First-principles data

## monoclinic Ni4 O5 Zn1 in C2/m, no. 12
r2SCAN+U and HSE06 results
wavenumber of the most intense infrared band: 360 1/cm
integrated intensity of the strongest infrared absorption band: 1688 km/mol
total IR intensity: 5725 km/mol
highest polar longitudinal optical phonon frequency: 588 1/cm

## GdS2 in P21/c
r2SCAN and PBEsol results
wavenumber of the most intense infrared band: 201 1/cm
integrated intensity of the strongest infrared absorption band: 326 km/mol
total IR intensity: 1247 km/mol
highest polar longitudinal optical phonon frequency: 302 1/cm

## triclinic F1 O5 Ti3 in P-1, no. 2
r2SCAN+U and HSE06 results
wavenumber of the most intense infrared band: 223 1/cm
integrated intensity of the strongest infrared absorption band: 2187 km/mol
total IR intensity: 15012 km/mol
highest polar longitudinal optical phonon frequency: 846 1/cm

## monoclinic potassium neodymium tetraphosphate in P2_1, no. 4
r²SCAN results
wavenumber of the most intense infrared band: 898 1/cm
integrated intensity of the strongest infrared absorption band: 1450 km/mol
total IR intensity: 13310 km/mol
highest polar longitudinal optical phonon frequency: 1330 1/cm

## triclinic Ba2 Ga1 La1 S5 in P-1, no. 2
r2SCAN+rVV10 and r2SCAN results
wavenumber of the most intense infrared band: 199 1/cm
integrated intensity of the strongest infrared absorption band: 540 km/mol
total IR intensity: 3291 km/mol
highest polar longitudinal optical phonon frequency: 389 1/cm

## rhombohedral Mo1 Se1 Te1 in R3m, no. 160
r2SCAN+rVV10 and r2SCAN results
wavenumber of the most intense infrared band: 262 1/cm
integrated intensity of the strongest infrared absorption band: 154 km/mol
total IR intensity: 190 km/mol
highest polar longitudinal optical phonon frequency: 325 1/cm

## BP in R-3m
r²SCAN results
wavenumber of the most intense infrared band: 634 1/cm
integrated intensity of the strongest infrared absorption band: 109 km/mol
total IR intensity: 135 km/mol
highest polar longitudinal optical phonon frequency: 767 1/cm
experiment: BP (zincblende, F-43m): zone-centre LO phonon = 827 cm⁻¹ (Raman)

## monoclinic Cl3 La3 O7 Si2 in P2_1, no. 4
r²SCAN results
wavenumber of the most intense infrared band: 919 1/cm
integrated intensity of the strongest infrared absorption band: 867 km/mol
total IR intensity: 10507 km/mol
highest polar longitudinal optical phonon frequency: 1089 1/cm

## DyGaO3 in Pnma
r²SCAN results
wavenumber of the most intense infrared band: 318 1/cm
integrated intensity of the strongest infrared absorption band: 926 km/mol
total IR intensity: 3893 km/mol
highest polar longitudinal optical phonon frequency: 657 1/cm

## orthorhombic CsMnCl3·2H2O in Pcca, no. 54
r2SCAN+U and HSE06 results
wavenumber of the most intense infrared band: 3505 1/cm
integrated intensity of the strongest infrared absorption band: 1949 km/mol
total IR intensity: 6966 km/mol
highest polar longitudinal optical phonon frequency: 3558 1/cm

## trigonal Hf2 N2 S1 in P-3m1, no. 164
r²SCAN results
wavenumber of the most intense infrared band: 524 1/cm
integrated intensity of the strongest infrared absorption band: 4352 km/mol
total IR intensity: 7058 km/mol
highest polar longitudinal optical phonon frequency: 696 1/cm

## Ca2VO3 in P-3m1
r2SCAN+U and HSE06 results
wavenumber of the most intense infrared band: 407 1/cm
integrated intensity of the strongest infrared absorption band: 1364 km/mol
total IR intensity: 3736 km/mol
highest polar longitudinal optical phonon frequency: 594 1/cm

## tetragonal Ba1 Hf2 O7 Sr2 in I4/mmm, no. 139
r²SCAN results
wavenumber of the most intense infrared band: 565 1/cm
integrated intensity of the strongest infrared absorption band: 3017 km/mol
total IR intensity: 12241 km/mol
highest polar longitudinal optical phonon frequency: 704 1/cm

## tetragonal Mg1 P2 in P4_32_12, no. 96
r²SCAN results
wavenumber of the most intense infrared band: 286 1/cm
integrated intensity of the strongest infrared absorption band: 153 km/mol
total IR intensity: 630 km/mol
highest polar longitudinal optical phonon frequency: 466 1/cm

## scheelite-type ScVO4 in I41/a
r²SCAN results
wavenumber of the most intense infrared band: 717 1/cm
integrated intensity of the strongest infrared absorption band: 3477 km/mol
total IR intensity: 8143 km/mol
highest polar longitudinal optical phonon frequency: 914 1/cm

## filled skutterudite CeFe4P12 in Im-3
r²SCAN results
wavenumber of the most intense infrared band: 390 1/cm
integrated intensity of the strongest infrared absorption band: 9701 km/mol
total IR intensity: 16919 km/mol
highest polar longitudinal optical phonon frequency: 442 1/cm